DFT results

Formula & Space group & Theory & Result \\
\hline
KGaZrCl6 & P42nm & r2SCAN+rVV10 & average atomic basin volume of potassium from Bader analysis 21.1 Å³; average atomic basin volume of gallium from Bader analysis 24.1 Å³; average atomic basin volume of zirconium from Bader analysis 11.7 Å³; average atomic basin volume of chlorine from Bader analysis 34.7 Å³ \\
CaRuIrP2 & P3221 & r2SCAN meta-GGA & average atomic basin volume of calcium from Bader analysis 13.4 Å³; average atomic basin volume of ruthenium from Bader analysis 17.9 Å³; average atomic basin volume of iridium from Bader analysis 22.9 Å³; average atomic basin volume of phosphorus from Bader analysis 16.9 Å³ \\
Ti2Pd2Ag2InAl & P-4m2 & r2SCAN meta-GGA & average atomic basin volume of titanium from Bader analysis 10.8 Å³; average atomic basin volume of palladium from Bader analysis 21.7 Å³; average atomic basin volume of silver from Bader analysis 19.5 Å³; average atomic basin volume of indium from Bader analysis 18.4 Å³; average atomic basin volume of aluminum from Bader analysis 8.9 Å³ \\
Hg2NiTeO6 & R-3 & r2SCAN+U & average atomic basin volume of mercury from Bader analysis 16.8 Å³; average atomic basin volume of nickel from Bader analysis 8.8 Å³; average atomic basin volume of tellurium from Bader analysis 8.4 Å³; average atomic basin volume of oxygen from Bader analysis 11.3 Å³ \\
Y3Pd7Au2 & R-3m & r2SCAN meta-GGA & average atomic basin volume of yttrium from Bader analysis 15.9 Å³; average atomic basin volume of palladium from Bader analysis 19.2 Å³; average atomic basin volume of gold from Bader analysis 20.8 Å³ \\
Y12Co5Sb & Immm & r2SCAN meta-GGA & average atomic basin volume of yttrium from Bader analysis 20.5 Å³; average atomic basin volume of cobalt from Bader analysis 28.4 Å³; average atomic basin volume of antimony from Bader analysis 46.6 Å³ \\
Yb2Pd3Ga9 & C2/c & r2SCAN meta-GGA & average atomic basin volume of ytterbium from Bader analysis 15.7 Å³; average atomic basin volume of palladium from Bader analysis 19.6 Å³; average atomic basin volume of gallium from Bader analysis 16.2 Å³ \\
C9H20Br4ClN & I-4 & r2SCAN+rVV10 & average atomic basin volume of carbon from Bader analysis 8.7 Å³; average atomic basin volume of hydrogen from Bader analysis 6.3 Å³; average atomic basin volume of nitrogen from Bader analysis 7.2 Å³; average atomic basin volume of bromine from Bader analysis 33.0 Å³; average atomic basin volume of chlorine from Bader analysis 32.4 Å³ \\
Cs3PdAu2Br9 & P-3m1 & r2SCAN+rVV10 & average atomic basin volume of cesium from Bader analysis 35.9 Å³; average atomic basin volume of palladium from Bader analysis 16.2 Å³; average atomic basin volume of gold from Bader analysis 19.9 Å³; average atomic basin volume of bromine from Bader analysis 32.0 Å³ \\
C20H34N4O18U2 & P-1 & r2SCAN+rVV10 & average atomic basin volume of nitrogen from Bader analysis 9.2 Å³; average atomic basin volume of hydrogen from Bader analysis 5.3 Å³; average atomic basin volume of uranium from Bader analysis 14.6 Å³; average atomic basin volume of carbon from Bader analysis 6.8 Å³; average atomic basin volume of oxygen from Bader analysis 17.0 Å³ \\
Sr2MgZnBi4 & I-4m2 & r2SCAN+rVV10 & average atomic basin volume of strontium from Bader analysis 21.1 Å³; average atomic basin volume of magnesium from Bader analysis 7.4 Å³; average atomic basin volume of zinc from Bader analysis 21.1 Å³; average atomic basin volume of bismuth from Bader analysis 43.1 Å³ \\
Bi2NiO6 & Pnnm & r2SCAN+U & average atomic basin volume of bismuth from Bader analysis 13.3 Å³; average atomic basin volume of nickel from Bader analysis 8.5 Å³; average atomic basin volume of oxygen from Bader analysis 13.9 Å³ \\
Ca2Cu4Ga5 & Immm & r2SCAN meta-GGA & average atomic basin volume of calcium from Bader analysis 13.7 Å³; average atomic basin volume of copper from Bader analysis 16.5 Å³; average atomic basin volume of gallium from Bader analysis 19.6 Å³ \\
HfV2O6 & C2/m & r2SCAN+U & average atomic basin volume of hafnium from Bader analysis 10.3 Å³; average atomic basin volume of vanadium from Bader analysis 7.8 Å³; average atomic basin volume of oxygen from Bader analysis 15.5 Å³ \\
Ba3MgSi2 & Ibam & r2SCAN meta-GGA & average atomic basin volume of barium from Bader analysis 32.9 Å³; average atomic basin volume of magnesium from Bader analysis 8.7 Å³; average atomic basin volume of silicon from Bader analysis 50.6 Å³ \\
Y4Ag2AuAl & R-3m & r2SCAN meta-GGA & average atomic basin volume of yttrium from Bader analysis 16.9 Å³; average atomic basin volume of silver from Bader analysis 29.0 Å³; average atomic basin volume of gold from Bader analysis 33.9 Å³; average atomic basin volume of aluminum from Bader analysis 29.7 Å³ \\
La4SeS5 & Immm & r2SCAN+rVV10 & average atomic basin volume of lanthanum from Bader analysis 21.8 Å³; average atomic basin volume of selenium from Bader analysis 33.6 Å³; average atomic basin volume of sulfur from Bader analysis 33.3 Å³ \\
La3YAs4 & Cmmm & r2SCAN+rVV10 & average atomic basin volume of lanthanum from Bader analysis 22.6 Å³; average atomic basin volume of yttrium from Bader analysis 16.6 Å³; average atomic basin volume of arsenic from Bader analysis 35.3 Å³ \\
CaCu6Ga4 & P-6m2 & r2SCAN meta-GGA & average atomic basin volume of calcium from Bader analysis 13.6 Å³; average atomic basin volume of copper from Bader analysis 14.4 Å³; average atomic basin volume of gallium from Bader analysis 15.9 Å³ \\
Sc4IrIn3 & P4/mmm & r2SCAN meta-GGA & average atomic basin volume of scandium from Bader analysis 12.6 Å³; average atomic basin volume of iridium from Bader analysis 26.4 Å³; average atomic basin volume of indium from Bader analysis 30.1 Å³ \\
YAlGe2 & I4/mmm & r2SCAN meta-GGA & average atomic basin volume of yttrium from Bader analysis 16.0 Å³; average atomic basin volume of aluminum from Bader analysis 9.3 Å³; average atomic basin volume of germanium from Bader analysis 27.8 Å³ \\
RbSiAsS4 & P21/m & r2SCAN+rVV10 & average atomic basin volume of rubidium from Bader analysis 28.2 Å³; average atomic basin volume of silicon from Bader analysis 5.6 Å³; average atomic basin volume of arsenic from Bader analysis 18.7 Å³; average atomic basin volume of sulfur from Bader analysis 31.7 Å³ \\
Zn2CrV3O8 & R-3 & r2SCAN+U & average atomic basin volume of zinc from Bader analysis 10.6 Å³; average atomic basin volume of chromium from Bader analysis 7.6 Å³; average atomic basin volume of vanadium from Bader analysis 7.8 Å³; average atomic basin volume of oxygen from Bader analysis 11.9 Å³ \\
Ca3Sn13 & Amm2 & r2SCAN meta-GGA & average atomic basin volume of calcium from Bader analysis 15.1 Å³; average atomic basin volume of tin from Bader analysis 30.4 Å³ \\
LaIrSi & P63/mmc & r2SCAN meta-GGA & average atomic basin volume of lanthanum from Bader analysis 21.4 Å³; average atomic basin volume of iridium from Bader analysis 28.4 Å³; average atomic basin volume of silicon from Bader analysis 15.8 Å³ \\
NbMn4Pt15 & P4/mmm & r2SCAN meta-GGA & average atomic basin volume of niobium from Bader analysis 11.3 Å³; average atomic basin volume of manganese from Bader analysis 9.7 Å³; average atomic basin volume of platinum from Bader analysis 16.8 Å³ \\
AgMnSeF2 & P4/mmm & r2SCAN meta-GGA & average atomic basin volume of silver from Bader analysis 20.8 Å³; average atomic basin volume of manganese from Bader analysis 9.2 Å³; average atomic basin volume of selenium from Bader analysis 25.4 Å³; average atomic basin volume of fluorine from Bader analysis 13.4 Å³ \\
C17H12BrN3O6 & P-1 & r2SCAN+rVV10 & average atomic basin volume of carbon from Bader analysis 9.9 Å³; average atomic basin volume of hydrogen from Bader analysis 6.0 Å³; average atomic basin volume of oxygen from Bader analysis 16.2 Å³; average atomic basin volume of nitrogen from Bader analysis 6.9 Å³; average atomic basin volume of bromine from Bader analysis 36.0 Å³ \\
C5H12CuIN2S & P-1 & r2SCAN+rVV10 & average atomic basin volume of nitrogen from Bader analysis 13.4 Å³; average atomic basin volume of hydrogen from Bader analysis 6.2 Å³; average atomic basin volume of copper from Bader analysis 14.4 Å³; average atomic basin volume of carbon from Bader analysis 9.4 Å³; average atomic basin volume of sulfur from Bader analysis 26.4 Å³; average atomic basin volume of iodine from Bader analysis 49.1 Å³ \\
MgSnTeO6 & P-31c & r2SCAN meta-GGA & average atomic basin volume of magnesium from Bader analysis 4.4 Å³; average atomic basin volume of tin from Bader analysis 10.1 Å³; average atomic basin volume of tellurium from Bader analysis 8.3 Å³; average atomic basin volume of oxygen from Bader analysis 12.8 Å³ \\
Nb3Sb & Pm-3n & r2SCAN meta-GGA & average atomic basin volume of niobium from Bader analysis 16.8 Å³; average atomic basin volume of antimony from Bader analysis 23.2 Å³ \\
Ba2SrZn2P4 & C2/m & r2SCAN+rVV10 & average atomic basin volume of barium from Bader analysis 26.2 Å³; average atomic basin volume of strontium from Bader analysis 19.0 Å³; average atomic basin volume of zinc from Bader analysis 14.9 Å³; average atomic basin volume of phosphorus from Bader analysis 29.7 Å³ \\